Calculated properties

## TiWN$_{2}$ (R-3m)
GGA-PBEsol results
ΔH$_{f}$: -1.08 eV per atom

## HfZrO4 (Cmmm), +3% uniaxial strain along [001], other dimensions held
HSE06@PBE results
calculated band gap: 5.48 eV

## La$_{2}$Os$_{2}$Co (Cmce)
GGA-PBE results
magnetization M: 0.00 Bohr magnetons per atom

## NiCuAl$_{2}$ (Imm2), +0.5% [001] uniaxial strain
PET-MAD-S 1.6 (machine-learned potential) results
cell volume per atom: 12.8 Å³/atom

## In$_{2}$GaAl$_{4}$As$_{7}$ (Imm2)
PET-OMAD-S (machine-learned potential) results
elastic Debye temperature θ$_{D}$: 302.0 K

## PbNbO$_{3}$ (Pm-3m), -3.6% biaxial strain in (001), no Poisson relaxation
GGA-PBEsol results
mean nearest-neighbour distance: 2.123 angstrom
minimum first-shell distance around O: 1.947 angstrom
longest O–neighbour distance in the first coordination sphere: 2.019 angstrom

## RuTiO4 (Cmmm)
GGA-PBEsol results
calculated band gap: 0.00 eV

## Pb2CoZnS4 (P4/mmm), at 3 GPa
HSEsol results
magnetization M: 0.12 Bohr magnetons per atom

## Zn$_{4}$GeSiO$_{8}$ (I-4)
PW91 results
calculated E$_{g}$^dir: 2.338 eV

## CdBe4S3Se2 (R3m)
r²SCAN results
ΔH$_{f}$: -0.94 eV per atom

## BiSbTe$_{4}$ (C2/m)
GGA-PBEsol results
cell volume per atom: 31.3 Å³/atom

## Mg$_{2}$ZrTiO$_{6}$ (Amm2)
GGA-PBE results
cell volume per atom: 13.9 Å³/atom

## galena (PbS) (Fm-3m), +1.5% biaxial strain in the (001) plane
optB86b-vdW results
wavenumber of the lowest-lying optical phonon at the Brillouin zone centre (negative if imaginary): 35.66 cm-1

## B1 indium(III) arsenide
PW91 results
elastic stiffness c44: 16.09 GPa
isotropic Poisson ratio (VRH): 0.313
v$_{L}$ (polycrystal): 3.845 km s⁻¹
polycrystalline transverse sound velocity: 2.006 km s⁻¹
elastic Debye temperature θ$_{D}$: 231.5 K
measured: InAs (F-43m): Poisson's ratio 0.3, longitudinal speed of sound 4.2 km/s, transverse speed of sound 2.35 km/s; InAs (zincblende, F-43m): Debye temperature 250.9 K (0 K, calorimetric)

## normal spinel magnesium gallate
PW91 results
calculated band gap: 3.70 eV

## BAlAsSb (Pmm2)
GGA-PBEsol results
volumetric mass density: 4.723 g/cc
mean nearest-neighbour distance: 2.286 angstrom
lattice parameter along the a axis: 3.781 angstrom
b: 3.846 angstrom
lattice parameter c: 5.669 angstrom
mean B-site bond distance (CN = 4): 2.254 angstrom

## Al$_{2}$NAs (Pm)
GGA-PBEsol results
volumetric mass density: 3.753 g/cc
mean nearest-neighbour distance: 2.066 angstrom
lattice parameter along the a axis: 6.115 angstrom
b: 3.528 angstrom
lattice parameter c: 11.72 angstrom
conventional unit cell angle β: 90.25 °

## Li$_{2}$SnN$_{2}$ (P-3m1), [0001], [1-100] shear strain component = +1.12%
DFT-LDA results
calculated band gap: 2.08 eV

## silicon diselenide (I-42d)
r2SCAN0 results
calculated E$_{g}$^dir: 3.964 eV

## Ag4FCl3 (P4/mmm)
GGA-PBEsol results
lattice parameter along the a axis: 3.800 angstrom
lattice parameter c: 10.44 angstrom
volumetric mass density: 6.135 g/cc
mean nearest-neighbour distance: 2.492 angstrom
minimum first-shell distance around F: 2.371 angstrom
longest F–neighbour distance in the first coordination sphere: 2.371 angstrom

## Hf$_{2}$Zr$_{5}$N$_{7}$ (C2/m)
GGA-PBE results
ΔH$_{f}$: -1.96 eV per atom

## ordered Mg$_{0.25}$Zn$_{0.75}$O (Amm2), -1.2% [010] uniaxial strain
GGA-PBEsol results
longest O–neighbour distance in the first coordination sphere: 1.983 angstrom
average lateral strain: 0.433 %

## ordered InTe$_{0.5}$S$_{0.5}$ (R-3m)
SevenNet-0 (machine-learned potential) results
cell volume per atom: 27.3 Å³/atom

## Mg2Zn2STe3 (Pm), +1.6% biaxial strain in the (001) plane
PBE+D3(BJ) results
electron effective mass m*: 0.12 m0